Calculated properties

Task: estimate the r2SCAN+U+rVV10 result for trigonal (NH4)2CrF6 (space group P-3m1).
Answer: effective electron mass in the c direction 4.4 mₑ

Task: estimate the r²SCAN result for monoclinic Na3LiZr2Se6 (space group C2/m).
Answer: electron mass parallel to the b-axis 0.55 mₑ, electron mass 14° off the [101] direction 0.64 mₑ and electron mass 11° off the [10−1] direction 1.5 mₑ

Task: estimate the r2SCAN+rVV10 result for tetragonal Cs2CuAuCl6 (space group I4/mmm).
Answer: in-plane (ab) electron effective mass 0.22 mₑ

Q: What does r²SCAN give for CsMgAlF6 (space group Imma)?
A: The electron mass parallel to the b-axis is 0.49 mₑ, the m_e* along a is 0.50 mₑ and the effective electron mass in the c direction is 0.50 mₑ.

Task: estimate the r²SCAN result for LaCuNb2O7Cl (space group Pbam).
Answer: electron mass parallel to the b-axis 0.95 mₑ and m_e* along a 4.2 mₑ

Q: What does r2SCAN+U give for La3VO5(OH)3 (space group P21/m)?
A: The electron effective mass at 5° from c* is 4.1 mₑ, the electron effective mass at 5° from the a axis is 5.0 mₑ and the electron mass parallel to the b-axis is 11 mₑ.

Q: What does r2SCAN+U give for MnScWO6 (space group P42nm)?
A: The in-plane (ab) electron effective mass is 32 mₑ.

Task: estimate the r2SCAN+rVV10 result for monoclinic SiTeS (space group P2_1/c).
Answer: electron effective mass in a direction tilted 3 degrees from the c axis 0.42 mₑ, electron mass parallel to the b-axis 0.62 mₑ and effective mass of electrons at an angle of 3° to the normal of the (100) plane 3.0 mₑ

Q: What does r²SCAN give for monoclinic SrAcTcN4 (space group P2_1/m)?
A: The electron mass parallel to the b-axis is 0.93 mₑ, the effective electron mass in the c direction is 1.1 mₑ and the effective mass of electrons normal to the (100) plane is 4.5 mₑ.

Task: estimate the r²SCAN result for monoclinic Cs2HfW3O12 (space group C2).
Answer: electron mass parallel to the b-axis 2.2 mₑ and m_e* along a 2.7 mₑ

Q: What does r²SCAN give for K6BaO4 (space group P63mc)?
A: The in-plane (ab) electron effective mass is 0.57 mₑ and the effective electron mass in the c direction is 0.51 mₑ.

Q: What does r2SCAN+rVV10 give for triclinic C11H11N9O3 (space group P-1)?
A: The electron effective mass in a direction tilted 3 degrees from the c axis is 2.8 mₑ, the effective electron mass along a direction 21° from [010] is 6.7 mₑ and the effective mass of electrons at an angle of 8° to the normal of the (100) plane is 37 mₑ.

Task: estimate the r2SCAN+rVV10 result for monoclinic C10H16CoN2O4S4 (space group P2_1/c).
Answer: m_e* along a 8.6 mₑ

Task: estimate the r2SCAN+rVV10 result for triclinic C17H10ClN3O2 (space group P-1).
Answer: electron effective mass at 16° from the a axis 3.3 mₑ, electron mass 14° off the [1−11] direction 5.1 mₑ and electron mass 26° off the [011] direction 14 mₑ

Task: estimate the r²SCAN result for CaSeO3 (space group P21).
Answer: m_e* along a 1.8 mₑ, electron mass parallel to the b-axis 4.7 mₑ and m_e* (⊥ ab) 29 mₑ

Task: estimate the r2SCAN+rVV10 result for orthorhombic PuI2Br (space group Immm).
Answer: electron mass parallel to the b-axis 2.8 mₑ and m_e* along a 7.1 mₑ

Task: estimate the r²SCAN result for monoclinic Sr3Y2PuN6 (space group C2/m).
Answer: electron effective mass at 17° from the a axis 4.0 mₑ, electron mass parallel to the b-axis 5.2 mₑ and electron effective mass at 17° from c* 11 mₑ

Q: What does r2SCAN+rVV10 give for PuBrCl2 (space group Cc)?
A: The electron effective mass in a direction tilted 9 degrees from the c axis is 5.2 mₑ, the electron mass parallel to the b-axis is 14 mₑ and the effective mass of electrons at an angle of 9° to the normal of the (100) plane is 27 mₑ.

Q: What does r2SCAN+U give for TiVMoO6 (space group P42nm)?
A: The in-plane (ab) electron effective mass is 1.9 mₑ and the effective electron mass in the c direction is 26 mₑ.

Task: estimate the r2SCAN+rVV10 result for NaTlPuCl6 (space group P-31c).
Answer: in-plane (ab) electron effective mass 28 mₑ and effective electron mass in the c direction 27 mₑ

Task: estimate the r2SCAN+rVV10 result for C4H11GaN2S2 (space group P21/c).
Answer: m_e* along a 1.1 mₑ, electron mass parallel to the b-axis 19 mₑ and m_e* (⊥ ab) 37 mₑ

Q: What does r²SCAN give for AlVO4-type aluminium phosphate?
A: The electron mass 13° off the [110] direction is 0.49 mₑ and the electron effective mass perpendicular to that direction is 0.51 mₑ.

Q: What does r2SCAN+U give for Mg3Mn5O4(BO3)4 (space group P1)?
A: The electron mass parallel to the b-axis is 4.4 mₑ and the effective mass of electrons at an angle of 2° to the normal of the (100) plane is 25 mₑ.

Q: What does r²SCAN give for Sr2Zn3F10 (space group C2/m)?
A: The electron mass parallel to the b-axis is 0.50 mₑ, the electron effective mass at 11° from c* is 0.52 mₑ and the electron effective mass at 11° from the a axis is 0.54 mₑ.

Q: What does r²SCAN give for K3LiZn2F8 (space group P-3m1)?
A: The in-plane (ab) electron effective mass is 0.66 mₑ and the effective electron mass in the c direction is 0.72 mₑ.

Task: estimate the r2SCAN+rVV10 result for rhombohedral Bi2TeS2 (space group R-3m).
Answer: in-plane (ab) electron effective mass 0.16 mₑ and effective electron mass in the c direction 0.70 mₑ

Task: estimate the r²SCAN result for Cu2ScO4 (space group C2/c).
Answer: electron effective mass in a direction tilted 15 degrees from the c axis 0.88 mₑ, electron mass parallel to the b-axis 1.8 mₑ and effective mass of electrons at an angle of 15° to the normal of the (100) plane 7.6 mₑ

Task: estimate the r²SCAN result for trigonal SrIr2O6 (space group P-31m).
Answer: in-plane (ab) electron effective mass 2.8 mₑ and effective electron mass in the c direction 3.9 mₑ

Task: estimate the r2SCAN+rVV10 result for triclinic C16H13Cl2FN2OS (space group P-1).
Answer: electron mass 9° off the [1−10] direction 10 mₑ and electron mass 14° off the [110] direction 48 mₑ

Q: What does r²SCAN give for HgVF6 (space group R-3)?
A: The in-plane (ab) electron effective mass is 4.6 mₑ and the effective electron mass in the c direction is 5.4 mₑ.

Q: What does r2SCAN+U+rVV10 give for NiTeI2 (space group P21/m)?
A: The electron effective mass in a direction tilted 2 degrees from the c axis is 0.39 mₑ, the electron mass parallel to the b-axis is 0.92 mₑ and the effective mass of electrons at an angle of 2° to the normal of the (100) plane is 7.2 mₑ.

Q: What does r2SCAN+U give for monoclinic Li4AlCrO6 (space group C2)?
A: The electron effective mass at 3° from the a axis is 4.6 mₑ, the electron mass parallel to the b-axis is 10 mₑ and the electron effective mass at 3° from c* is 13 mₑ.